Calculated properties

According to r²SCAN, hexagonal Sc3Ru2PtGa3 in P-62m, #189 has an electron occupation of the 3d subshell per scandium atom of 1.8, an occupied Sc 3d band center relative to the Fermi level of -2.16 eV, an electron occupation of the 4d subshell per ruthenium atom of 7.6, an occupied Ru 4d band center relative to the Fermi level of -2.08 eV, an electron occupation of the 5d subshell per platinum atom of 8.9 and an occupied Pt 5d band center relative to the Fermi level of -3.90 eV.
At the r²SCAN level, orthorhombic Pd8Bi4Se in Pmm2, #25 shows a N(E_F) with SOC of 0.66 per eV per atom.
At the r²SCAN level, tetragonal SrMg2PtGa in I4mm, #107 shows a ħω_p (intraband, unscreened) of 5.41 eV, a lowest of the three principal unscreened plasma energies of 5.21 eV, a lowest bulk plasmon energy of 10.93 eV, a −Re(ε)/Im(ε) at a wavelength of 633 nm of 1.2, an opaque-surface solar absorptance α_sol of 31 % and a daylight transmittance of a 10 nm film of 40 %.
According to r²SCAN, orthorhombic Pd5PtCu6 in Cmmm, #65 has a plasma energy of 5.24 eV, an rms Fermi velocity ⟨v_F²⟩^(1/2) of 4.37 ×10⁵ m/s, a resistivity–mean free path product (ρλ) of 10.4 ×10⁻¹⁶ Ω m², a lowest free-carrier plasma energy of 5.02 eV, a Drude plasma energy (maximum over directions) of 5.50 eV and a resistivity × MFP along the best axis of 10.0 ×10⁻¹⁶ Ω m².
According to r²SCAN, tetragonal ordered ZrSiTe0.5S0.5 in P4mm, #99 has a N(E_F) with SOC of 0.12 per eV per atom.
According to r²SCAN, L12 TmTl3 has a shear modulus of 15.3 GPa, a Young modulus of 42.1 GPa, a Poisson's ratio of 0.37, a ρ of 12.5 g/cm³, a bulk modulus B of 55.7 GPa and a universal anisotropy index A^U of 0.50.
At the r²SCAN+rVV10 shifted to the HSE06 gap level, RbAgPuSe3 in Cmcm shows an index of refraction along a at a wavelength of 589 nm of 2.50, a refractive index along the b axis at 589 nm of 2.56 and a RI at 589 nm (along c) of 2.04.
According to r²SCAN, orthorhombic PtU2S4 in Fdd2, #43 has a m_e* of 3.40 m_e.
According to r²SCAN, trigonal LaAg8Sn3 in P3m1, #156 has a La 5d partial density of states at the Fermi level per eV per La atom of 0.73, a La 4f partial density of states at the Fermi level per eV per La atom of 0.091, an Ag 4d partial density of states at the Fermi level per eV per Ag atom of 0.040, a Sn 5s partial density of states at the Fermi level per eV per Sn atom of 0.096 and a Sn 5p partial density of states at the Fermi level per eV per Sn atom of 0.49.
According to r²SCAN, Mg6Au5Sn in Immm has a volume-normalized absorption cross section of a small nanosphere in water (400–700 nm) of 7.5 μm²/μm³ and a volume-normalized absorption cross section of a small nanosphere in water (700–1350 nm) of 1.5 μm²/μm³.
At the r²SCAN level, cubic BaCu13 in Fm-3c, #226 shows a ħω_p (intraband, unscreened) of 5.14 eV, a lowest bulk plasmon energy of 7.63 eV, a −Re(ε)/Im(ε) at a wavelength of 633 nm of 0.68, an opaque-surface solar absorptance α_sol of 28 %, a daylight transmittance of a 10 nm film of 33 % and a mean imaginary dielectric constant ε₂ due to interband transitions at wavelengths of 800 to 2500 nm of 36.
At the r²SCAN level, orthorhombic ScAg2Sn in Pmmn, #59 shows an electric field gradient V_zz at Sn of 14.1 ×10²¹ V/m² and a η_Q(Sn) of 0.76.
At the r²SCAN level, orthorhombic Ni4PtZn in Cmmm, #65 shows a second-order elastic constant C11 of 280 GPa, a second-order elastic constant C12 of 166 GPa, a second-order elastic constant C13 of 172 GPa, a second-order elastic constant C22 of 255 GPa, a second-order elastic constant C23 of 166 GPa and a second-order elastic constant C33 of 275 GPa.
According to r²SCAN, orthorhombic AgCuSnSe4 in Imma, #74 has a N(E_F) with SOC of 0.49 per eV per atom.
At the r²SCAN level, trigonal NaTlIrF6 in P-31c, #163 shows a ΔE_hull of 29 meV per atom, an E_coh of 3.82 eV atom⁻¹, a ρ of 5.41 g/cm³ and a formation energy per atom including spin-orbit coupling of -2.103 eV atom⁻¹.
At the r²SCAN level, monoclinic Ca2Si5N8 in Cc, #9 shows a Bader volume averaged over Ca sites of 13.0 Å^3, a Bader volume averaged over Si sites of 3.2 Å^3 and a Bader volume averaged over N sites of 17.3 Å^3.
At the r²SCAN level, LaMgAg in P-6m2 shows a volume-normalized absorption cross section of a small nanosphere in water (400–700 nm) of 27 μm²/μm³ and a volume-normalized absorption cross section of a small nanosphere in water (700–1350 nm) of 3.9 μm²/μm³.
According to r²SCAN, hexagonal ordered Hf2CTe0.5Se0.5 in P-6m2, #187 has a volume-normalized absorption cross section of a small nanosphere in water (400–700 nm) of 19 μm²/μm³ and a volume-normalized absorption cross section of a small nanosphere in water (700–1350 nm) of 5.6 μm²/μm³.
According to r²SCAN, tetragonal Ti5Zn2Sn in I4/mmm, #139 has an average Bader charge of Ti of 0.76 e, an average Bader charge of Zn of -1.07 e and an average Bader charge of Sn of -1.68 e.
At the r²SCAN level, RbNpSbO6 in Imma shows a volume of 16.9 Å³/atom.
According to r²SCAN+rVV10, monoclinic Ra4SbBr4 in C2/m, #12 has a plasma energy of 1.71 eV, an rms Fermi velocity ⟨v_F²⟩^(1/2) of 3.50 ×10⁵ m/s, a resistivity–mean free path product (ρλ) of 62.5 ×10⁻¹⁶ Ω m², a lowest free-carrier plasma energy of 1.00 eV, a Drude plasma energy (maximum over directions) of 2.31 eV and a resistivity × MFP along the best axis of 34.7 ×10⁻¹⁶ Ω m².
At the r²SCAN level, rhombohedral Cu3ScSe3 in R-3, #148 shows an electron occupation of the 3d subshell per copper atom of 9.8, a centre of gravity of the occupied Cu 3d states with respect to the top of the valence band of -2.45 eV, an electron occupation of the 3d subshell per scandium atom of 1.8, a centre of gravity of the occupied Sc 3d states with respect to the top of the valence band of -3.24 eV, an electron occupation of the 4p subshell per selenium atom of 4.9 and a centre of gravity of the occupied Se 4p states with respect to the top of the valence band of -4.11 eV.
According to r²SCAN+rVV10, monoclinic RbPuCl5 in C2/c, #15 has a m_e* of 23.00 m_e.
At the r²SCAN level, Sr3Os2O9 in R-3m shows a ΔE_f of -2.13 eV atom⁻¹.